Simulation summary

CdAgRhH6 (F-43m) by PET-OMAD-S (machine-learned potential) (remark: without LO-TO splitting) → highest-frequency Γ mode without LO–TO splitting 1941 cm^-1
Sr4SbCl5 (Immm) by PET-OMat-S (machine-learned potential) → mean atomic volume 33.4 A^3/atom
ZnAlNO (Pmc2_1) by B3PW91 → theoretical Eg 3.78 eV
NaLiS2 (P-6m2) by HISS → theoretical Eg 2.20 eV
Ca2HgNSb (P4/mmm) by r2SCAN meta-GGA (remark: without LO-TO splitting) → highest-frequency Γ mode without LO–TO splitting 423 cm^-1
TiZrBi (I4/mmm) by SOGGA → electronic DOS in a window of about ±0.4 eV centered on the Fermi energy 1.039 states/eV per atom
Ca2PtGaO6 (R-3) by r2SCAN meta-GGA → unit cell dimension a 5.488 Å, c-axis lattice parameter 12.97 Å, ρ 6.493 g cm⁻³, mean nearest-neighbour distance 2.029 Å, minimum first-shell distance around Ga 1.962 Å, largest Ga–ligand distance in the first coordination shell 1.962 Å
KAgAcScSe4 (P2/m) by r2SCAN meta-GGA (remark: doubtful) → electron effective mass 0.59 m_0
FeAlGa (Fdd2) by DFT (PBEsol) → ΔHf -0.29 eV atom⁻¹
LiCuHfBr6 (R3), +2.25% shear strain between [1-100] and [0001] by PET-OMat-S+D3(BJ) (machine-learned potential) → lowest zone-center optical phonon frequency (negative if imaginary) 47.93 cm^-1
MoN (P6_3/mmc), (10-10) in-plane biaxial strain of -2.4% by HSE06 hybrid DFT (remark: without LO-TO splitting) → highest-frequency Γ mode without LO–TO splitting 678 cm^-1
ordered MoAs0.25P1.75 (P3m1) by PET-OMAD-S (machine-learned potential) → mean atomic volume 16.2 A^3/atom